DFT results

Formula & Symmetry & Case & Theory & Remark & Result \\
\hline
Hf2RuTi & P4/mmm & - & MACE-MPA-0 (machine-learned potential) & - & lowest Γ-point phonon frequency excluding acoustic modes (imaginary reported as negative) 78.56 cm⁻¹ \\
Al5NbW2 & P4/mmm & - & GGA-PBEsol & - & lowest Γ-point phonon frequency excluding acoustic modes (imaginary reported as negative) 86.57 cm⁻¹; reflectivity at 589 nm 56.79 %; refractive index at 589 nm 4.136; imaginary refractive index (589 nm) 3.451; refractive index at 193 nm 2.039; imaginary refractive index (193 nm) 2.836 \\
AgSnZr6 & Pm-3 & - & GGA-PBEsol & - & lowest Γ-point phonon frequency excluding acoustic modes (imaginary reported as negative) 101.6 cm⁻¹ \\
Pu & Fddd & (010) in-plane biaxial strain of +3.6%, no out-of-plane cell relaxation & r²SCAN & doubtful & lowest Γ-point phonon frequency excluding acoustic modes (imaginary reported as negative) 97.03 cm⁻¹ \\
OTe4Zn5 & I-4 & - & SevenNet-0 (machine-learned potential) & - & lowest Γ-point phonon frequency excluding acoustic modes (imaginary reported as negative) 47.44 cm⁻¹ \\
MgMn2O6Pb & R3 & - & MACE-MPA-0 (machine-learned potential) & doubtful: this method may have relaxed the cell to another structure than the given one & lowest Γ-point phonon frequency excluding acoustic modes (imaginary reported as negative) -46.26 cm⁻¹ \\
La4LiPd3 & Pmm2 & - & PET-OMAD-S (machine-learned potential) & - & lowest Γ-point phonon frequency excluding acoustic modes (imaginary reported as negative) 33.93 cm⁻¹ \\
Al2GeSe & I-42d & - & SevenNet-0 (machine-learned potential) & - & lowest Γ-point phonon frequency excluding acoustic modes (imaginary reported as negative) 76.99 cm⁻¹ \\
BaSe2Te & P4mm & - & PET-OMat-S (machine-learned potential) & - & lowest Γ-point phonon frequency excluding acoustic modes (imaginary reported as negative) 24.43 cm⁻¹ \\
H12NiTa2 & P-1 & - & rVV10 & - & lowest Γ-point phonon frequency excluding acoustic modes (imaginary reported as negative) 96.03 cm⁻¹ \\
CoMgMnPt & F-43m & - & HSE & - & lowest Γ-point phonon frequency excluding acoustic modes (imaginary reported as negative) 130.8 cm⁻¹ \\
GaInN4Sc2 & P2/m & - & GGA-PBEsol & - & lowest Γ-point phonon frequency excluding acoustic modes (imaginary reported as negative) 90.80 cm⁻¹; ⟨ε∞⟩ 9.148; static refractive index n(0) averaged over directions 3.025 \\